Calculated properties

formula, symmetry, method, atomic volume [Å³ per atom]
Sc₃AuGa₅, P6̄2m, r2SCAN meta-GGA, 17.7
Ti₂RuIn, P4/mmm, r2SCAN meta-GGA, 16.9
Ba3Bi4, Fdd2, r2SCAN+rVV10, 41.5
KAg(NO₃)₄, P2₁/c, r2SCAN meta-GGA, 14.4